First-principles data

| Compound | Symmetry | System | Method | Remark | Result |
|---|---|---|---|---|---|
| amorphous Al2O3 surface bearing 7.2 OH groups per nm² | - | reaction Mo(CO)6 → Mo(CO)5* + CO at a full inhibitor layer of 1,2,4-triazole (bound by triazole + OH* → C2H2N3* + H2O; 2.7 per nm²), in-plane cell area 1.11 nm² | ωB97M-V//r2SCAN+rVV10 | not checked against measurements; one patch of a glass that a learned potential made; the slab has a lower form | apparent barrier (transition state vs. separated reactants) 0.73 eV; activation energy from the adsorbed state 1.60 eV; energy of the adsorbed products relative to the separated reactants 0.11 eV; reaction energy including product desorption, relative to the separated reactants 0.42 eV |
| zinc-blende InP | F-43m | Cu substitutional on In (Cu_In), defect charge -2, concentration 1e20 cm⁻³, carrier-phonon scattering not included | HSE06 (partly with r2SCAN force constants) + T-matrix and Boltzmann transport | the same calculation in r2SCAN missed its lab check on dopants that give free carriers; the defect's scattering is probably a little low; the change in the bonds probably reaches beyond the atoms calculated | ⟨τ_ph-def⁻¹⟩ at 0.5 THz (IFC perturbation only) 0.012 ns⁻¹; ⟨τ_ph-def⁻¹⟩ at 1 THz (IFC perturbation only) 0.30 ns⁻¹; ⟨τ_ph-def⁻¹⟩ at 1.5 THz (IFC perturbation only) 2.3 ns⁻¹; ⟨τ_ph-def⁻¹⟩ at 2 THz (IFC perturbation only) 14 ns⁻¹; ⟨τ_ph-def⁻¹⟩ at 3 THz (IFC perturbation only) 36 ns⁻¹ |
| amorphous HfF4 | - | reaction HfH2* + F* + SiH4(g) → HfH3* + SiH3F(g) at a top Hf atom (originally bonded to 6 F), 1.39 nm² cell | ωB97M-V//r2SCAN+rVV10 | not checked against measurements; includes a rearrangement of the surface; one site of one small amorphous model | energy of reaction for ligand uptake 0.83 eV |
| the gas-phase dissociative ionization e⁻ + GeMe3(vinyl) → GeMe2(vinyl) + CH3⁺ + 2 e⁻ | - | - | PBE0-D3(BJ)//ωB97X-D3(BJ) | not checked against measurements | thermodynamic threshold (T = 0 K) 13.26 eV |
| the second transition state in the aqueous cleavage of the Si-O bond of Si(OH)3-OAl(OH)3⁻ (a cluster model of a silicate of Al) by HF | - | 3 further explicit waters, etchant at 1 mol/L, associative path; at this point: 2 H transfers | B3LYP-D4/C-PCM | - | distance between the central Si and the leaving O 1.715 angstrom; magnitude of the imaginary frequency ν‡ 806 cm^-1 |
| 3-atom Au cluster on bare β-Si3N4(0001) | - | best structure from the search, no reaction with the substrate | rev-vdW-DF2 | the same calculation in r2SCAN+rVV10 missed its lab check; the surface is metastable, as it has a lower form; the flat form isn't level | E_b = [n E_adatom/slab − E_cluster/slab − (n − 1) E_slab]/n 0.59 eV; E_detach (one atom to an isolated adatom) 0.78 eV; energy per atom relative to the bulk metal 0.30 eV; E_b/n relative to isolated gas-phase atoms (positive = bound) 3.07 eV |
| Al2O3/Si(001) stack | - | interface 2, the lower (001) face of Si against Al2O3 | TASK | one small model of the interface; the same calculation in HSE06 missed its lab check | VBO (VBM of Si minus VBM of amorphous Al2O3) 3.11 eV; CB offset for electrons in silicon at the barrier of amorphous Al2O3, E_C(a-Al2O3) − E_C(Si) 2.00 eV |
| dissociative electron attachment to gas-phase GaHBr2 yielding H⁻ and GaBr2 | - | - | ωB97M-V//ωB97X-D3(BJ) | not checked against measurements | thermodynamic threshold (T = 0 K) 2.40 eV |
| elementary step CCCC_ad → 2 C2_ad on Si-terminated CoSi2(111) | - | - | RPBE//rev-vdW-DF2 | not checked against measurements; the surface itself rearranges | reaction energy with each species adsorbed separately 0.21 eV |
| wurtzite Al0.67Sc0.33N with Ca on 8.33% of the cation sites and Si on 8.33% of the cation sites | - | stress-free, one quasi-random Al24Sc16Si4Ca4N48 cell | PBEsol | the same calculation in r2SCAN+rVV10 missed its lab check | ε∞ (E ⊥ c) 5.55; ε_∞ parallel to c 5.81 |
| gaseous SiBrI | - | name: bromoiodosilylene | B2GP-PLYP-D3(BJ)//ωB97X-D3(BJ) | not checked against measurements | VEA 1.31 eV; adiabatic electron affinity (EA_a) 1.60 eV; vertical detachment energy (VDE) of the anion 1.72 eV |
| reaction Mo(N(CH3)2)4* → Mo(N(CH3)2)3* + N(CH3)2* on Si-terminated tetragonal MoSi2(112) precovered with 15.7 Si per nm² | - | slab cell with a surface area of 1.65 nm² | r2SCAN+rVV10//rev-vdW-DF2 | the same calculation in rev-vdW-DF2 missed its lab check on clean surfaces' barriers; the barrier may be too high, as the path starts above the reactants' lowest state; the search may have missed a lower arrangement of the layer; the layer is metastable; the clean surface's value is doubtful; the clean surface's cell may differ in width; it binds differently on the clean surface | ΔE_TS relative to the clean surface (gas-phase reference for both) -1.02 eV |
| gaseous Cu(acac)2 | - | acac: acetylacetonato | PBE0-D3(BJ) | - | permanent dipole moment 0.00 D; HOMO eigenvalue -6.42 eV; theoretical H-L gap 4.83 eV; zero-point vibrational energy (ZPVE) 594.1 kJ mol⁻¹; S° at T = 298 K 558 J/(mol K); harmonic vibrational frequency of the most intense IR band 1648 cm^-1 |
| V_O defect in the interface region of a-HfO2 on a-In2O3 | - | 2.0 Å into the amorphous HfO2 from interface 1, total charge +2, reaction: H in the O vacancy + H on a nearby anion → the vacancy + H2 | HSE06 | one path at one site in one model; the H2 is bound to the site; the end is hardly a minimum; not checked against measurements | reverse barrier 0.01 eV; energy of the final state relative to the initial state 1.02 eV |
| tetragonal P42/nmc ZrO2 with Ga and Ta substituting 6.25% and 6.25% of the cations, respectively | - | fully relaxed, single Zr28Ga2Ta2O64 SQS | HSE06 on r2SCAN+rVV10 geometries | not checked against measurements | theoretical E_g (counting any defect levels) 5.45 eV |
| wurtzite-structure AlN with 33.3% of its cation sites occupied by Nd | - | fully relaxed, single Al32Nd16N48 SQS | r2SCAN+rVV10 | - | volume per cation 26.16 Å^3; c/a axial ratio 1.585; average internal cell parameter u, in units of c 0.3856 |